Calculated properties

At the HSE06 level, a missing nitrogen atom with 2 added hydrogen atoms near the GaN(0001)/Al₂O₃ interface (0.9 Å inside GaN from interface 2, Al₂O₃/GaN on the (0001̄) N face) (remark: one site in one model; includes a wider rearrangement of the stack; the defect moves or rebonds away from this site; an unsure charge correction; not checked against measurements) shows a passivation energy gain relative to 2 free H atoms (positive = bound), for charge +3 both with and without the added atoms of 5.54 eV.

According to HISS, O vacancy decorated with 2 H atoms near the amorphous HfO₂/amorphous SiO₂ interface (in the amorphous SiO₂, 0.8 Å away from interface 1) (remark: one site in one model; not checked against measurements) has a passivation energy gain relative to 2 free H atoms (positive = bound), for charge +1 both with and without the added atoms of 3.89 eV, a passivation energy gain relative to 2 free H atoms (positive = bound), for charge 0 both with and without the added atoms of 4.11 eV, a −ΔE for the capture of 2 free H atoms, EF at midgap of a-HfO₂ of 4.90 eV and a −ΔE for the capture of 2 free H atoms, EF at the CBM of a-HfO₂ of 4.11 eV.